CdGa2Se3Te [No. 1] by r2SCAN+rVV10 -> average electron effective mass 0.17 m₀
GaAl2(PO4)3 [C2] by r²SCAN -> average electron effective mass 0.62 m₀
CuIMnO6 [No. 102] by r²SCAN -> average electron effective mass 3.40 m₀
CaFe2O6S2Sr4 [No. 115] by r²SCAN -> average electron effective mass 16.00 m₀
C14H11N3O5 [P-1] by r2SCAN+rVV10 -> average electron effective mass 8.60 m₀
C38H24Co2N6O10 [No. 2] by r2SCAN+rVV10 -> average electron effective mass 6.80 m₀
ZnGa2Se2S2 [P1] by r²SCAN -> average electron effective mass 0.22 m₀
K2NdS4Sm [No. 10] by r2SCAN+rVV10 -> average electron effective mass 0.58 m₀
AuO6PdTe [No. 15] by r²SCAN -> average electron effective mass 1.20 m₀
LaLi3Sb2 [No. 164] by r²SCAN -> average electron effective mass 0.34 m₀
HgSnCl4 [C2/c] by r2SCAN+rVV10 -> average electron effective mass 0.75 m₀
ordered Mg0.5Hg0.5Te [No. 156] by r2SCAN+rVV10 -> average electron effective mass 0.08 m₀
C13H15NO5S [No. 2] by r2SCAN+rVV10 -> average electron effective mass 2.60 m₀
O6SSb2 [No. 18] by r2SCAN+rVV10 -> average electron effective mass 1.10 m₀
K4NiO8Pd3 [No. 12] by r2SCAN+U -> average electron effective mass 1.30 m₀
CoMn2O6 [No. 162] by r2SCAN+U+rVV10 -> average electron effective mass 1.60 m₀